Relaxed structures from a DFT study of gaseous La(SiMe3)Cl2; name: dichloro(trimethylsilyl)lanthanum

They can include metastable forms and fragments. An ion may have rearranged or come apart. Learned potentials proposed many of the starting structures.

The neutral form of La(SiMe3)Cl2 (3 C, 2 Cl, 9 H, 1 La and 1 Si atoms, singlet), relaxed in ωB97X-D3(BJ):
16
pbc="F F F"
La -1.689 0.738 1.887
C 1.15 -1.737 0.013
Si 0.514 0.024 0.253
C 1.545 1.168 -0.837
C -1.235 -0.022 -0.7
H 0.477 -2.475 0.478
H 2.136 -1.85 0.493
H 1.263 -1.993 -1.053
H 2.559 1.274 -0.418
H 1.109 2.178 -0.89
H 1.645 0.778 -1.864
H -0.995 -0.334 -1.727
H -1.969 -0.777 -0.343
H -1.754 0.954 -0.818
Cl -2.148 3.295 2.174
Cl -2.607 -1.22 3.351

The cation of La(SiMe3)Cl2 (3 C, 2 Cl, 9 H, 1 La and 1 Si atoms, charge +1, doublet), relaxed in ωB97X-D3(BJ):
16
pbc="F F F"
La -2.206 -0.413 1.592
C 1.282 -1.434 -0.539
Si 0.277 0.028 -0.039
C 1.123 1.65 0.203
C -1.341 0.193 -1.048
H 0.668 -2.341 -0.625
H 2.074 -1.623 0.202
H 1.768 -1.235 -1.51
H 1.91 1.557 0.967
H 0.425 2.436 0.526
H 1.601 1.966 -0.741
H -1.043 0.444 -2.08
H -1.918 -0.747 -1.148
H -1.999 1.032 -0.747
Cl -1.23 1.293 3.198
Cl -1.39 -2.806 1.79

The anion of La(SiMe3)Cl2 (3 C, 2 Cl, 9 H, 1 La and 1 Si atoms, charge -1, doublet), relaxed in ωB97X-D3(BJ):
16
pbc="F F F"
La -0.802 0.846 2.866
C 1.238 -1.541 0.02
Si -0.035 -0.112 0.052
C 0.777 1.214 -1.062
C -1.461 -0.777 -1.036
H 0.851 -2.433 0.542
H 2.177 -1.249 0.52
H 1.483 -1.834 -1.018
H 1.692 1.619 -0.598
H 0.093 2.062 -1.237
H 1.053 0.792 -2.047
H -1.09 -1.107 -2.024
H -1.962 -1.637 -0.559
H -2.229 -0.002 -1.202
Cl 1.334 1.991 3.979
Cl -3.119 2.169 2.803

The neutral form of La(SiMe3)Cl (3 C, 1 Cl, 9 H, 1 La and 1 Si atoms, doublet), relaxed in ωB97X-D3(BJ):
15
pbc="F F F"
La -2.419 -1.527 1.431
C 1.267 -1.48 -0.461
Si -0.103 -0.289 0.105
C 0.737 0.98 1.238
C -0.65 0.661 -1.442
H 1.706 -2.032 0.387
H 2.085 -0.925 -0.952
H 0.89 -2.222 -1.185
H 1.562 1.489 0.71
H 1.159 0.509 2.141
H 0.024 1.753 1.568
H -1.408 1.422 -1.192
H -1.09 -0.009 -2.199
H 0.206 1.178 -1.909
Cl -3.964 0.492 1.76

The cation of La(SiMe3)Cl (3 C, 1 Cl, 9 H, 1 La and 1 Si atoms, charge +1, singlet), relaxed in ωB97X-D3(BJ):
15
pbc="F F F"
La 2.348 -0.396 -1.521
C 0.365 0.881 1.845
Si 0.343 -0.26 0.361
C -1.18 -1.339 0.343
C 0.125 0.973 -1.208
H -0.598 1.406 1.955
H 0.528 0.292 2.762
H 1.165 1.637 1.794
H -1.279 -1.888 -0.606
H -1.117 -2.083 1.153
H -2.092 -0.743 0.506
H -0.839 1.436 -0.944
H -0.056 0.529 -2.21
H 0.819 1.836 -1.307
Cl 1.468 -2.282 -2.924

The anion of La(SiMe3)Cl (3 C, 1 Cl, 9 H, 1 La and 1 Si atoms, charge -1, singlet), relaxed in ωB97X-D3(BJ):
15
pbc="F F F"
La -2.914 -0.488 1.436
C 0.588 -1.82 -0.214
Si -0.22 -0.115 0.123
C 1.114 0.806 1.139
C -0.146 0.746 -1.582
H 0.713 -2.395 0.72
H 1.586 -1.708 -0.678
H -0.033 -2.431 -0.891
H 2.091 0.795 0.62
H 1.252 0.342 2.131
H 0.83 1.859 1.306
H -0.48 1.796 -1.512
H -0.802 0.242 -2.313
H 0.882 0.742 -1.989
Cl -4.46 1.629 1.705
